crystal & system & theory & remark & base-10 logarithm of the desorption rate constant in s⁻¹ at 200 °C & base-10 logarithm of the desorption rate constant in s⁻¹ at 300 °C & base-10 logarithm of the desorption rate constant in s⁻¹ at 400 °C \\
\hline
Ir(cod)Cp adsorbed on Ir(111) & cod: 1,5-cyclooctadiene & detailed balance with unit sticking on optB88-vdW//rev-vdW-DF2 & the same calculation in rev-vdW-DF2 missed its lab check on binding energies & 4.2 & 6.6 & 8.3 \\
CH3F on the (110) surface of molybdenum & - & detailed balance with unit sticking on r2SCAN+rVV10//rev-vdW-DF2 & the same calculation in rev-vdW-DF2 missed its lab check on binding energies & 10.4 & 11.0 & 11.5 \\
chlorine adatom on the (111) surface of rhodium & - & detailed balance with unit sticking on RPBE//rev-vdW-DF2 & the same calculation in rev-vdW-DF2 missed its lab check on binding energies & -16.5 & -11.1 & -7.3 \\
EtCpH adsorbed on Al/Co-terminated CoAl(110) & EtCpH: 1-ethylcyclopentadiene & detailed balance with unit sticking on rev-vdW-DF2 & this method missed its lab check on binding energies & -1.9 & 1.8 & 4.4 \\
SiH3Cl on the Si/Ti-terminated C54 TiSi2(131) surface (a < b < c setting) & - & detailed balance with unit sticking on RPBE//rev-vdW-DF2 & the same calculation in rev-vdW-DF2 missed its lab check on binding energies; some starts fell apart, so it may be short-lived & 9.3 & 10.5 & 11.3 \\
H2 on the (0001) surface of cobalt & - & detailed balance with unit sticking on optB88-vdW//rev-vdW-DF2 & the same calculation in rev-vdW-DF2 missed its lab check on binding energies & 12.4 & 12.7 & 12.9 \\
atomic Br adsorbed on Al-terminated Al3Ta(110) & - & detailed balance with unit sticking on RPBE//rev-vdW-DF2 & the same calculation in rev-vdW-DF2 missed its lab check on binding energies & -18.1 & -12.6 & -8.7 \\
BH3 adsorbed on W(110) & - & detailed balance with unit sticking on optB88-vdW//rev-vdW-DF2 & the same calculation in rev-vdW-DF2 missed its lab check on binding energies & -14.3 & -8.8 & -5.0 \\
Al(EtCp)Cl2 adsorbed on Al/Ni-terminated NiAl(110) & - & detailed balance with unit sticking on r2SCAN+rVV10//rev-vdW-DF2 & the same calculation in rev-vdW-DF2 missed its lab check on binding energies & -0.7 & 2.4 & 4.6 \\
Ta(N(CH3)2)5 adsorbed on N-terminated ε-TaN(10-11) & - & detailed balance with unit sticking on rev-vdW-DF2 & this method missed its lab check on binding energies; some starts fell apart, so it may be short-lived & -4.4 & 0.4 & 3.8 \\
C2H6 bound to the silicon-terminated (10-11) face of hexagonal-phase MoSi2 & - & detailed balance with unit sticking on optB88-vdW//rev-vdW-DF2 & the same calculation in rev-vdW-DF2 missed its lab check on binding energies & 11.0 & 11.4 & 11.6 \\
HCN adsorbed on the NiSi (010) facet terminated by nickel and silicon (b axis shortest, c axis longest) & - & detailed balance with unit sticking on RPBE//rev-vdW-DF2 & the same calculation in rev-vdW-DF2 missed its lab check on binding energies & 4.8 & 6.9 & 8.3 \\